Calculated properties

formula  case  method  In-As distance (bond to the leaving group) [Å]  magnitude of the imaginary frequency [cm-1]
first activated complex formed when an aqueous OH⁻ ion breaks the indium–arsenic bond of the InAs model compound In(OH)2(H2O)-AsH2  1 further explicit water, etchant at 1 mol/L, hydrolysis; at this point: In-As breaks  B3LYP-D4/C-PCM  3.603  71